Computed values

At the LDA level, tetragonal Al2InTi3 (#123) (remark: doubtful: it includes the strain energy of another functional's geometry) shows a ΔE_f of -0.35 eV per atom.
According to PBEsol, cubic Ca2O6ScTa (#225) has a ΔE_f of -3.17 eV per atom.
According to LDA, monoclinic Ag2GeHgSe3Te (#8) (remark: doubtful: it includes the strain energy of another functional's geometry) has a ΔE_f of -0.11 eV per atom.
According to LDA, tetragonal CuHfPd (#107) (remark: doubtful: it includes the strain energy of another functional's geometry) has a ΔE_f of -0.55 eV per atom.